Computed values

compound & symmetry & system & theory & ⟨d$_{NN}$⟩ [angstrom] & z$_{max}$ − z$_{min}$ of the slab's atomic positions [angstrom] & shortest interatomic distance [angstrom] \\
\hline
Hf$_{3}$Ir$_{3}$GaGe$_{2}$ & No. 189 & (10-10) surface plane, thickness t = 5.6 Å & DFT (r2SCAN) & 2.614 & 4.474 & 2.523 \\
BaSrPdGa & No. 160 & (11-20) surface plane, thickness t = 4.4 Å & DFT (r2SCAN) & 2.772 & 2.579 & 2.447 \\